DFT results

According to r2SCAN+rVV10, a neutral Pd-on-Br antisite in K5PdO2Br (P4/mmm) (36 atoms per supercell, pure elements as reference) has an energy of formation of 5.02 eV. According to HSE06, a neutral Pd vacancy in intermetallic La5PdCu2 (Fmmm) (32 atoms per supercell, pure elements as reference) (remark: doubtful: it includes the strain energy of another functional's geometry) has an energy of formation of 2.35 eV. According to r2SCAN+SOC, a neutral Al-on-Pt antisite (4-fold site) in intermetallic Ca2Pt3CuAl4 (P-4m2) (30 atoms per supercell, pure elements as reference) (remark: doubtful: it includes the strain energy of another functional's geometry) has an energy of formation of 1.96 eV. At the PBEsol level, a neutral Sn-on-Ge antisite in strontium nickel tin germanide (SrNiSnGe2) (I4mm) (25 atoms per supercell, pure elements as reference) shows an energy of formation of 0.12 eV.